Simulation summary

When La2PdZnAs2O2 in P-4m2 is calculated with MACE-MPA-0 (machine-learned potential), the average volume per atom is 18.4 Å3/atom.